MACE-MPA-0 (machine-learned potential) run on In3Sr2Zn (Cm, #8) (remark: without LO-TO splitting) finished: maximum zone-center phonon frequency (no LO-TO splitting) = 138 1/cm